Mg3GeSb4(BF4)4F18 (space group R3, no. 146) / r2SCAN+rVV10 / volume 12.9 Å³ per atom